Formula  System  Functional  Remark  ⁶⁷Zn quadrupolar coupling constant C_Q [MHz]  EFG asymmetry parameter η
amorphous InGaZnO4  Zn atom (bonded to 4 O at 1.92 to 2.15 Å), defect-free, melt-quenched sample 1  r2SCAN  such values missed their lab check; a learned potential made the glass; the sign means little, as η is near 1  26.4  0.90
amorphous indium gallium zinc oxide with an atomic ratio of In:Ga:Zn = 1:3:2  Zn atom (bonded to 4 O; 3.77 Å from the defect) at an O vacancy holding one H (charge -1; as H on metal; the missing O was bonded to 2 In and 1 Ga; nearest metals Ga at 1.8 Å, In at 1.8 Å, In at 2.0 Å, Ga at 3.2 Å and Ga at 3.2 Å)  r2SCAN  such values missed their lab check; a learned potential made the glass; it may ionize in a larger cell; metals trap two of the electrons, and in HSE06 such forms are almost never as stable as charge +1  21.1  0.47